| compound | case | method | remark | log10 of the ratio of the uptake rate on Mo(110) to that on SiO2 at 250 °C |
|---|---|---|---|---|
| clean Mo(110) vs. amorphous SiO2 with 4.1 OH/nm² | initial uptake of MoOCl4 after the inhibitor (dimethylamino)trimethylsilane (100 Pa; a full layer wherever it stays), precursor at 10 Pa | transition-state theory on optB88-vdW//r2SCAN+rVV10 (no better than guessing on published processes) | r2SCAN+rVV10 missed its lab check on sticking probabilities; first steps on ideal surfaces, not a film's selectivity; one patch of a glass that a learned potential made; the slab has a lower form; this approach missed its lab check on selectivity; uptake on Mo(110) may be too high | 17.4 |